DFT results

p(2×1)-O/Mo(110) (0.5 ML, threefold hollow), surface Mo atom (bonded to O and 10 Mo, and to F of the adsorbate; 1.1 Å below the adsorbate-free surface's top heavy atom) beside intact adsorbed CF2, adsorption density 0.89 nm⁻²
functional: r2SCAN+rVV10
d(Mo–O): 2.06 Å
shortest Mo–Mo bond length: 2.61 Å
d_max(Mo–Mo): 3.20 Å
surface–adsorbate Mo–F bond length: 2.40 Å